Q: What does ωB97M-V/SMD//B3LYP-D4 give for the first intermediate in the aqueous cleavage of the Sn-O bond of Sn(OH)3-OSi(OH)3 (a cluster model of a silicate of Sn) by HCl (3 further explicit waters, etchant at 1 mol/L, its parts already together, a path on which the metal first binds the new group; at this point: with the bond whole and a new group other than water on the metal)?
A: The Wiberg bond index of the Sn–O bond to the leaving group is 0.53, the IAO atomic charge at the Sn centre is 1.84 e, the IAO partial charge of the leaving oxygen atom is -1.05 e and the Wiberg bond order (WBO) of the new tin–chlorine bond is 0.65.